First-principles data

Calculations on the (010) facet of cesium bromide CsBr3 [Pnma] (slab thickness = 13.1 Å) with PBEsol yield an ionization potential of 6.03 eV.
With r2SCAN, we obtain for Y2Ni8SiGe [Immm] an average DOS within approximately ±0.4 eV of the Fermi level of 0.621 states/eV per atom and an excess enthalpy over a mechanical mixture of Cmmm YNi4Si and Cmmm YNi4Ge of -0.059 meV per atom.